formula  symmetry  functional  ⟨d⟩ from the Ga site to its 3 NNs [Å]
Fe4 Ga5 Si3  C2, monoclinic  PBEsol  2.381